Within r2SCAN+rVV10, the reaction HfCp2Me2 → Hf(C5H5)Me2* + C5H5* (HfCp2Me2 = bis(cyclopentadienyl)dimethylhafnium) on bare Ru(0001) (1.01 nm² cell) (remark: not checked against measurements) is found to have a reaction energy from the separated reactants to the adsorbed products of -3.87 eV. the reaction C6H6* → CHCHCHCHCHCH* on Rh(111) was studied in RPBE//rev-vdW-DF2 (remark: not checked against measurements), where its reaction energy with each species adsorbed separately equals 0.85 eV. CNH₂(a) → CNH(a) + H(a) on the Si-terminated (111) face of CoSi₂ was studied in RPBE//rev-vdW-DF2 (remark: not checked against measurements), where its reaction energy with each species adsorbed separately equals 0.11 eV. the reaction CH3NH* → CH2NH* + H* on Mo(110) was studied in rev-vdW-DF2 (remark: not checked against measurements), where its reaction energy with each species adsorbed separately equals -0.61 eV. Within optB88-vdW//r2SCAN+rVV10, the reaction N-H* + HfCp(NMe2)3 → N-Hf(C5H5)(NMe2)2* + HNMe2 (HfCp(NMe2)3 = (cyclopentadienyl)tris(dimethylamido)hafnium) on a-Si₃N₄ with 4.3 F/nm² and 4.3 NH/nm² (1.16 nm² cell) (remark: not checked against measurements; its edge-sharing tetrahedra may be unusually reactive; one patch of a glass that a learned potential made; the slab has a lower form) is found to have a reaction energy between isolated reactants and isolated products, surface annealed of -1.03 eV. *CH₃NC(CH₃)NCH → *CH₃NC(CH₃)NC + *H over Ir(111) was studied in rev-vdW-DF2 (remark: not checked against measurements), where its reaction energy with each species adsorbed separately equals -0.10 eV. Within optB88-vdW//r2SCAN+rVV10, the reaction MoCl5 → MoCl5* (between the inhibitors) at a full inhibitor layer of acetic acid (bound by AcOH → C2H3O2* + ½ H2; 6.8 per nm²), less one molecule per cell, on clean Co(0001) surface (1.47 nm² cell) (remark: not checked against measurements; other bonds change too; the inhibitors move aside, over an unknown barrier) is found to have a reaction energy from the separated reactants to the adsorbed products of -2.41 eV. Within rev-vdW-DF2, *SiHF → *SiH + *F over W(110) (remark: not checked against measurements) is found to have a reaction energy with each species adsorbed separately of 0.20 eV. The reaction Hf(OtBu)4 → Hf(OtBu)3* + OtBu* (Hf(OtBu)4 = tetrakis(tert-butoxo)hafnium) at a full inhibitor layer of butanethiol (bound by BuSH → C4H9S* + ½ H2; 6.1 per nm²) on clean Cu(111) surface (1.48 nm² cell) was studied in optB88-vdW//r2SCAN+rVV10 (remark: not checked against measurements; a product has no bond to the surface, and might desorb; a surface atom is drawn up, over an unknown barrier; includes a rearrangement of the surface; the inhibitors move aside, over an unknown barrier), where its reaction energy from the separated reactants to the adsorbed products equals 1.12 eV. Within optB88-vdW//r2SCAN+rVV10, the reaction Hf(OiPr)4 → Hf(OiPr)3* + OiPr* (Hf(OiPr)4 = tetraisopropoxohafnium) on amorphous Al₂O₃ surface bearing 7.2 OH groups per nm² (2.22 nm² cell) (remark: not checked against measurements; one patch of a glass that a learned potential made; other bonds change too; the slab has a lower form) is found to have a reaction energy from the separated reactants to the adsorbed products of -2.92 eV. Within r2SCAN+rVV10//rev-vdW-DF2, the reaction Ti(NH2)F3* → Ti(NH)F3* + H* on N/Ti-terminated TiN(100) (remark: this method puts whole depositions too far uphill) is found to have a reaction energy with each species adsorbed separately of 0.75 eV. The reaction Si-H + NH3 → Si-NH2 + H2 of one molecule with one Si-H bond in a-SiC:H with 42 at.% H (modeled as Si₄₀C₄₄H₆₀) (lowest found in a search over such bonds) was studied in r2SCAN+rVV10 (remark: this method missed its lab check on reaction energies; the glass is a bond-switching model), where its final-state energy relative to the free reactant molecule and pristine glass (by-product in the gas phase, negative if exoergic) equals -0.46 eV. The etch step (*Si)2(*SiCl)GeCl + H(g) → (*Si)2GeHCl + *SiCl• (H• breaking the Ge-Si dimer bond, from the Ge side) on Si0.5Ge0.5(100)-(2×1), with one Cl on each dimer atom (at a site where one Ge atom starts bonded to Cl at 2.16, Si at 2.40, Si at 2.41, Si at 2.46 Å, 1.22 nm² cell) was studied in r2SCAN+rVV10 (remark: not checked against measurements; one random arrangement of the alloy), where its E_rxn at the lowest-energy site found, separated reactants → product equals -1.15 eV. Within r2SCAN+rVV10, the reaction H* + H* → H2(g) (recombinative desorption) at an adatom and the nearest rest atom (N-H and In-H) on H-covered InN(0001) with a 2×2 N-adatom reconstruction (1.30 nm² cell) (remark: not checked against measurements) is found to have an E_rxn, adsorbed final state, no desorption of 2.54 eV. Within PBE0-D3(BJ) on r2SCAN+rVV10 geometries, the reaction Si-CH3 + H2S → Si-SH + CH4 of one molecule with one Si-CH3 bond in OSG (SiCOH) with two methyl groups per three Si atoms (modeled as Si₂₇C₁₈O₄₅H₅₄) (at one 1.83 Å bond picked as typical, with the attacked Si bonded to 3 O and 1 C, and the leaving C to 3 H and 1 Si at angles of 109°, 110° and 113° to the bond) (remark: the same calculation in r2SCAN+rVV10 missed its lab check on reaction energies; the glass is a bond-switching model) is found to have a final-state energy relative to the free reactant molecule and pristine glass (by-product in the gas phase, negative if exoergic) of -0.67 eV. Within rev-vdW-DF2//r2SCAN+rVV10, the reaction O-H* + MoF6 → O-MoF5* + HF on methylated a-SiO₂ representing SiOCH, with surface densities of 2.8 nm⁻² for Si-CH₃ and 1.4 nm⁻² for OH (1.45 nm² cell) (remark: not checked against measurements; one patch of a glass that a learned potential made; the slab may have a lower form) is found to have a reaction energy from the separated reactants to the adsorbed products of -0.42 eV, a net reaction energy with reactants and products at infinite separation of -0.16 eV and a reaction energy for desorption of the gaseous product of 0.26 eV. the reaction Mo((CH3)3CN)2(N(CH3)2)(NH2)* → Mo((CH3)3CN)2(NH2)* + N(CH3)2* on Mo/N-terminated β-Mo2N(001) was studied in optB88-vdW//rev-vdW-DF2 (remark: this method puts whole depositions too far uphill; the program warned about an electronic state), where its reaction energy with each species adsorbed separately equals 0.68 eV. Within optB88-vdW//rev-vdW-DF2, the CHNH* → HCN* + H* step on the Al-terminated γ-TiAl(110) slab (remark: not checked against measurements) is found to have a reaction energy with each species adsorbed separately of -0.86 eV. The reaction GeCl2(g) → GeCl2* (addition to dangling bonds; the Ge atom bridges the two sites) at two neighbouring rebonded atoms at a step's foot (bare Si and bare Si) on clean Si(001)-(2×1) with rebonded SB steps (4.73 nm² cell) was studied in rev-vdW-DF2//r2SCAN+rVV10 (remark: not checked against measurements; a structure isn't fully relaxed; its electronic state is in doubt; the steps were kept buckled, though a level form with spins is lower in some methods), where its energy of reaction, from isolated reactants to product equals -1.99 eV. The reaction Ti-O + NH3 → Ti-NH2 + H-O of one molecule with one Ti-O bond in amorphous phase of TiO₂ (at one 1.82 Å bond picked as typical, with the attacked Ti bonded to 5 O, and the leaving O to 2 Ti at an angle of 146° to the bond) was studied in r2SCAN+rVV10 (remark: this method missed its lab check on reaction energies; a learned potential made the glass; other bonds change too; the search is unsure in glasses with a metal; the attacked bond doesn't fully break), where its reaction energy relative to the gas-phase molecule and the pristine glass (negative = exothermic) equals 1.38 eV. Within optB88-vdW//rev-vdW-DF2, the reaction H2* → 2 H* on Si-terminated tetragonal MoSi2(112) precovered with 16.9 F per nm² (1.24 nm² cell) (remark: not checked against measurements; the surface itself rearranges; may include a further rebuilding of the surface) is found to have a reaction energy with each species adsorbed separately of 0.13 eV. Within r2SCAN+rVV10, the reaction F* + RuO4 → RuO4F* (bound by one of its O in the place of that F) on amorphous HfO2 with 6.7 F per nm² (1.19 nm² cell) (remark: not checked against measurements; one patch of a glass that a learned potential made; the slab has a lower form) is found to have a reaction energy from the separated reactants to the adsorbed products of 0.30 eV. The reaction O-H* + Ru(dmbd)(CO)3 → O-Ru(CO)3(dmbd·H)* (Ru(dmbd)(CO)3 = tricarbonyl(2,3-dimethylbutadiene)ruthenium) on amorphous MoO₃ with 4.1 × 10¹⁴ OH/cm² (model of Mo native oxide) (1.46 nm² cell) was studied in optB88-vdW//r2SCAN+rVV10 (remark: not checked against measurements; a structure isn't fully relaxed; one patch of a glass that a learned potential made), where its adsorbed-product state energy with respect to the isolated reactants (with annealing of the surface) equals -1.29 eV. Within RPBE//rev-vdW-DF2, CH₃C(CH₂)NC* + O* → CH₃C(CH)NC* + OH* on Ni(111) (remark: not checked against measurements) is found to have a reaction energy with each species adsorbed separately of -0.05 eV.